DD-r²SCAN gives Si on Hf's site next to interstitial H in monoclinic HfO2 in P21/c (net spin 0 μB at charge +1 and 1 μB at charge 0) (remark: one charge is never the lowest (negative U); one vibration describes it poorly; from an extrapolated curve; such barriers missed their lab check, and real ones can be far lower) a classical capture barrier from the configuration-coordinate curves (electron capture at charge +1) of 0.18 eV and a Marcus capture barrier (electron capture at charge +1) of 0.13 eV. r²SCAN ΔSCF on r²SCAN+rVV10 geometries predicts that a C atom (bonded to O and 2 C, and to Pt of the surface; C-O 1.34 Å, C-C 1.43 to 1.53 Å, C-surface Pt 2.24 Å) of intact adsorbed hexafluoroacetylacetone (enol) on bare Pt(111) (coverage 0.94 per nm²) (remark: not checked against measurements) has a core-level C 1s binding-energy shift (relative to C bonded to O and 2 C in gaseous Hhfac, 1.31, 1.36 and 1.52 Å from its heavy neighbours, after adding the adsorbate-free surface's work function) of -2.59 eV, an initial-state part of the C 1s shift (relative to C bonded to O and 2 C in gaseous Hhfac, 1.31, 1.36 and 1.52 Å from its heavy neighbours, after adding the adsorbate-free surface's work function) of 0.52 eV and a final-state (screening) part of the C 1s shift (relative to C bonded to O and 2 C in gaseous Hhfac, 1.31, 1.36 and 1.52 Å from its heavy neighbours, after adding the adsorbate-free surface's work function) of -3.11 eV. r2SCAN meta-GGA gives an Rh atom dissolved interstitially in amorphous LaAlO3 (charge -1, mean over cells' lowest sites) (remark: a learned potential made the glass) a Bader charge of Rh of -0.63 e and a net spin moment of 0.0 μB. r²SCAN+rVV10 predicts that perovskite-type SrZrO3 co-doped on the Zr sublattice with 1 Sc and 1 Nb per 8 formula units (lowest arrangement found, stress-free, space group P-1, pseudocubic axes a ≤ b ≤ c) (remark: this method missed its lab check) has a soft-mode frequency along a of 122 cm-1, a soft-mode frequency along b of 105 cm-1, a soft-mode frequency along c of 160 cm-1, a soft-mode share of the ionic permittivity along a of 0.13, a soft-mode share of the ionic permittivity along b of 0.16 and a soft-mode share of the ionic permittivity along c of 0.16. optB88-vdW//rev-vdW-DF2 gives Zr(CH2) adsorbed on Al-terminated D023-ZrAl3(110) (remark: the same calculation in rev-vdW-DF2 missed its lab check) a formation energy (against Zr(s), CH4(g) and H2(g)) of 0.89 eV. r²SCAN-D4/SMD//B3LYP-D4 gives aqueous cleavage of the Si-C bond of Si(OH)F2-CH2SiH3 (a cluster model of SiC or SiCO) by two HF molecules (3 further explicit waters, etchant at 1 mol/L, its parts already together, a second alternative to the lowest path found, associative path) (remark: this method missed its lab check) a Gibbs energy barrier at 25 °C (largest rise from the reactants or any minimum reached first) of 132.4 kJ/mol. r²SCAN+rVV10 gives W(CO)6 on an initially clean (110) surface of InP (coverage 0.68 per nm², intact) a shortest bond from adsorbate O to surface In of 2.72 Å and a largest change in W-C bond length on adsorption of -0.020 Å. HSE06-D3(BJ)//r²SCAN+rVV10 predicts that the reaction N-H* + LaCp3 → N-La(C5H5)2* + CpH (first ligand exchange) on β-Si3N4(0001) with 6.0 NH2 and 6.0 NH per nm² (1.50 nm² cell) (remark: not checked against measurements) has an adsorption energy before reaction (negative if bound) of -1.33 eV, a reaction energy (from the separated reactants to the separated products) of 0.54 eV, a reaction energy (from the separated reactants to the separated products, at the best site found) of 0.15 eV, a reaction energy (from the separated reactants to the adsorbed products, before desorption) of 0.03 eV and a desorption energy of the gaseous product of 0.51 eV. r²SCAN on HSE06 geometries gives B on C's site next to Mg on Si's site in 4H-SiC in P63mc (4H polytype, charge -2, spin 1/2, on the quasi-cubic site of C and the quasi-cubic site of Si, about C3v symmetry, nucleus: Mg with 3 C at 2.07 Å and 1 B at 2.21 Å, part of the defect, 2.21 Å from the atom with the most spin) a quadrupole coupling eQVzz/h of ²⁵Mg of 15.5 MHz and a net spin on the atom (in its Voronoi cell) of 0.109 electrons. rev-vdW-DF2 gives the transition state for diffusion of F into the Si-terminated C49-TiSi2(021) surface (axes a < c < b, the most weakly bound atom of an adsorbed layer of 9.8 F atoms/nm² (8 per cell), with the others left on the surface, between its most stable site up to 2.37 Å deep and that 2.37 to 4.73 Å deep) (remark: the real surface would probably be partly covered by its own adatoms; the saddle leads to a state with a displaced host atom) a largest displacement of a host atom (in the cell, from all its F atoms together) of 2.67 Å and a strain energy of the host lattice (in the cell, from all its F atoms together) of 4.57 eV. HSE06 at r²SCAN's lattice gives Si on Ge's site in alpha-quartz GeO2 in P3121 (charge 0, C2 symmetry, local vibrational mode: the highest of 10) (remark: its lab check passed, but had no case like this; may lie within the host's longitudinal optical band) a harmonic wavenumber of 1050 cm-1. r²SCAN molecular dynamics predicts that one impact of a neutral 25 eV Ar atom on unpassivated a-Al2O3 (incident along the normal, aimed at a point 0.1 Å from the middle of the widest gap between the top atoms, on a line that passes 0.60 Å from O 1.6 Å below the top and 1.78 Å from Al 1.7 Å below the top, slab at 0 K, depths below the host's highest atom, negative above it) (remark: the total energy wasn't well conserved; one trajectory, not a mean; a learned potential made the glass) has a gain in potential energy (at 45.1 fs) of 13.80 eV, a gain in potential energy (at 86.9 fs) of 14.35 eV, a gain in potential energy (at 137.7 fs) of 13.43 eV, a gain in potential energy (at 173.8 fs) of 10.22 eV, a gain in potential energy (at 189.9 fs) of 9.42 eV and a gain in potential energy (at 221.6 fs) of 9.42 eV. r²SCAN+rVV10 gives the reaction Mg(PF3)* + 2 Cl* → Mg vacancy + MgCl2(PF3)(g) at a top Mg atom (originally bonded to 5 Cl) on MgCl2 (10-14) (1.56 nm² cell) (remark: not checked against measurements) a desorption energy of the etch product of 3.44 eV. DD-PBE0 on HSE06 geometries predicts that Hf incorporated on the Ga sublattice in gallium phosphide (charge -1, spin 1, about C3v symmetry, nucleus: P with 3 Ga at 2.34 Å and 1 Hf at 2.48 Å, 2.48 Å from the atom with the most spin, mean of 3 alike) (remark: the isotropic part lacks core polarization) has an isotropic ³¹P hyperfine coupling a of -40.2 MHz and an axial ³¹P hyperfine coupling b (A∥ = a + 2b) of -0.70 MHz. r²SCAN + T-matrix and Boltzmann transport predicts that Ag on Zn's site in ZnInGaO4 in R3m (ordered model, charge +1, no free-carrier scattering, 1e20 defects/cm³, averaged over directions) (remark: this method missed its lab check on dopants that give free carriers; the defect's scattering is probably a little low; the real, disordered material conducts heat much less well) has a lattice thermal conductivity at 300 K (free paths limited by boundaries to 20 nm) of 4.85 W/(m K), a lattice thermal conductivity at 300 K (free paths limited by boundaries to 100 nm) of 7.86 W/(m K) and a lattice thermal conductivity at 300 K (free paths limited by boundaries to 1000 nm) of 12.6 W/(m K). LAK on r²SCAN geometries predicts that an H atom (of a hydroxyl; nearest O at 0.968 and 2.42 Å; its O has Zn at 1.98 Å (which has 4 O), In at 2.24 Å (6 O), In at 2.39 Å (6 O)) at interstitial H (charge -1; as a hydroxyl; nearest metals Zn at 2.4 Å, In at 2.6 Å, In at 2.7 Å, Ga at 2.9 Å and Zn at 2.9 Å) in a-InGaZnO (In:Ga:Zn = 1:1:2) (remark: such values missed their lab check, which had only other elements; a learned potential made the glass; it may ionize in a larger cell; metals trap two of the electrons, and in HSE06 such forms are almost never as stable as charge +1; includes a lasting rearrangement of the glass) has a quadrupole coupling C_Q of ²H of 0.296 MHz and a field-gradient asymmetry η of 0.02. ωB97X-D3(BJ) predicts that the gas-phase oxidative addition RhCp(CO) + SiHCl3 → RhH(SiCl3)Cp(CO) has a Hirshfeld charge on the Rh in the first reactant of 0.22 e, a Si-H distance (reacting bond in the second reactant) of 1.47 Å, a Si-H Mayer bond order (reacting bond in the second reactant) of 0.94 and a Hirshfeld charge on the Si in the second reactant of 0.35 e. PBEsol on r²SCAN geometries gives Au diffusing by the vacancy mechanism in tetragonal iridium oxide in No. 136 (on Ir's site, paired with a vacancy of Ir) (remark: not checked against measurements; a structure wasn't relaxed in its final electronic state; activation energies built on it missed their lab check) a migration barrier (within the (001) plane) of 4.39 eV, a upper bound on the migration barrier (in all three dimensions) of 4.65 eV and a top of the highest hop in which the guest moves (above the lowest guest-vacancy pair) of 3.59 eV. r²SCAN+rVV10 gives the Ga2O3 analogue of monolayer α-In2Se3 (lowest form kept from a search in a 2×1 cell, on the polar form's lattice, space group P2/c) (remark: not checked against measurements; only roughly relaxed, and may have returned to the polar or another known form) an energy relative to the polar form of 23.00 meV per 5-atom cell, a magnitude of the electrostatic potential step across it of 0.03 V and a thickness between its outer atomic planes of 4.21 Å. HISS predicts that V_O–S complex near the a-HfO2/a-InGaZn4O7 interface (0.2 Å into the amorphous HfO2 from interface 1) (remark: one site in one model; the defect moves or rebonds away from this site; a lower structure may be missing; the passivant doesn't stay bonded at the defect; includes a wider rearrangement of the stack; an unsure charge correction; its depth differs with its charge; not checked against measurements) has a passivation reaction energy (negative if exothermic) exchanging atoms with orthorhombic S8 (Fermi level at mid-gap of amorphous InGaZn4O7) of -2.71 eV and a passivation reaction energy (negative if exothermic) from H2S, releasing H2 (Fermi level at mid-gap of amorphous InGaZn4O7) of -2.21 eV. r²SCAN+rVV10//rev-vdW-DF2 gives the reaction Cu(Cp)* → Cu(cyclo[CCHCHCHCH])* + H* on Al/Cu-terminated θ-CuAl2(101) (remark: this method puts whole depositions too far uphill) a reaction energy (each species adsorbed separately) of 0.53 eV. r2SCAN meta-GGA gives Ge incorporated on the Si sublattice neighboring B incorporated on the Si sublattice in α-quartz silica in No. 154 (net spin 1 μB at charge -2 and 0 μB at charge -3, in a metastable form at charge -3) (remark: one charge is never the lowest (negative U); the pair isn't bound at some charges; an unsure charge correction; such values missed their lab check) a relaxation energy (charge -2, from the geometry of charge -3) of 1.85 eV and a relaxation energy (charge -3, from the geometry of charge -2) of 2.14 eV. ωB97X-D3(BJ) gives the transition state of the gas-phase abstraction Cu(dmap)2 + OH → Cu(CH3N(CH3)CH2C(CH3)O)(dmap) + H2O (singlet path; dmap: 1-dimethylamino-2-propoxide) (remark: spin-contaminated) a magnitude of the imaginary frequency of 526 cm-1, a Cu-O distance (additional bond between the two reactants) of 2.04 Å, a Cu-O Mayer bond order (additional bond between the two reactants) of 0.50, a O-O distance (additional bond between the two reactants) of 2.64 Å, a O-O Mayer bond order (additional bond between the two reactants) of 0.14 and a total Hirshfeld charge on the first reactant's atoms of 0.28 e. ωB97M-V/SMD//B3LYP-D4 with no outer waters gives [Cu(C2H6O2)(H2O)2]⁺(aq) (distorted T-shaped, singlet, ligand bound by 1 alcohol OH, protonated at alcohol O and coordinated alcohol O; ligand, in any protonation state: ethylene glycol) an intrinsic atomic orbital charge on Cu of 0.75 e, an intrinsic atomic orbital charge on the ethylene glycol ligand of 0.13 e, a mean intrinsic atomic orbital charge per water ligand of 0.06 e and an intrinsic atomic orbital charge on the most positive H of 0.442 e. r²SCAN+rVV10 gives the etch step (*Ge)(*Si)GeCl2 + HCl(g) → (*Ge)GeCl3 + *SiH (HCl breaking the Ge-Si back bond; once the site has reacted with 1 Cl2) on Si0.5Ge0.5(100)-(2×1), with one Cl on each dimer atom (at the Ge that starts bonded to Cl at 2.18, Cl at 2.27, Si at 2.44 and Ge at 2.52 Å, whose 2.44 Å bond breaks, 1.22 nm² cell) (remark: includes the strain of a crowded layer; one random arrangement of the alloy) a zero-point correction to the adsorption energy before reaction of 0.03 eV and a zero-point correction to the reaction energy (from the separated reactants to the product) of 0.07 eV. RPBE//rev-vdW-DF2 gives CH2CCHCHCHCCH/Rh(100) (remark: the same calculation in rev-vdW-DF2 missed its lab check on binding energies) a harmonic free energy of adsorption at 10 Pa (200 °C) of -2.65 eV, a harmonic free energy of adsorption at 10 Pa (300 °C) of -2.29 eV and a harmonic free energy of adsorption at 10 Pa (400 °C) of -1.94 eV. r2SCAN meta-GGA predicts that an In atom (bonded to 5 O; 3.66 Å from the defect) at an O vacancy holding one H (charge -1; as H on metal; the missing O was bonded to 2 In and 1 Ga; nearest metals Ga at 1.9 Å, In at 2.2 Å, In at 2.3 Å, In at 3.0 Å and In at 3.6 Å) in amorphous In-Ga-O with In:Ga = 2:1 (remark: such values missed their lab check, which had only other elements; a learned potential made the glass; it may ionize in a larger cell; metals trap two of the electrons, and in HSE06 such forms are almost never as stable as charge +1; includes a lasting rearrangement of the glass) has a quadrupole coupling C_Q of ¹¹⁵In of -273 MHz and a field-gradient asymmetry η of 0.79. r²SCAN with HSE06 band edges predicts that interstitial Ag in cubic scandium oxide (in the growth that favours it most, with chemical potentials relative to the elements of 0 eV for Ag) (remark: a lower state may be missing; not checked against measurements) has a formation energy with Fermi level at valence band top (charge +2) of 0.45 eV, a formation energy with Fermi level at valence band top (charge +1) of 1.62 eV, a formation energy with Fermi level at valence band top (charge 0) of 6.37 eV and a formation energy with Fermi level in mid gap of 4.47 eV. r²SCAN on r²SCAN+rVV10 geometries predicts that one HF molecule in x = 1.5 composition of a-SiOₓ modeled by Si44O66 (at one cell's bottleneck, in a ring of 7 Si and 5 O atoms, centred 2.05 Å from the nearest atom of the undisturbed glass, closest contact H to O 1.43 Å) (remark: not checked against measurements; the glass is a bond-switching model) has a barrier to permeation (highest point of the easiest path through the glass, relative to the free gas) of 0.33 eV and a barrier to diffusion (highest point of the easiest path through the glass, relative to the lowest site) of 0.76 eV. LAK on r²SCAN geometries gives ZnTe (F-43m) with Br replacing 3.12% of the Te atoms (5.6×10²⁰ cm⁻³) (periodic array of neutral dopants, at the undoped r2SCAN+rVV10 lattice, no spin-orbit coupling) (remark: the same calculation in HSE06 missed its lab check) a rise of the absorption edge (undoped host with as many electrons in rigid bands) of 0.530 eV, an optical effective mass (undoped host with as many electrons in rigid bands) of 0.254 m_e and a unscreened plasma energy (undoped host with as many electrons in rigid bands) of 1.74 eV. r2SCAN meta-GGA predicts that a Ti vacancy defect in anatase (titanium dioxide) (net spin 2 μB at charge 0 and 1 μB at charge -1, in a metastable form at charge 0) (remark: one charge is never the lowest (negative U); such energies were too low in their lab check) has a vertical emission energy if radiative (electron capture at charge 0) of 0.28 eV. DD-RSH-CAM predicts that interstitial Cu in luzonite Ga0.75Al0.25As (an ordered alloy) (remark: the guest may have taken a host atom's site) has a distance from the Cu atom to its nearest neighbour, As (charge -1) of 2.31 Å.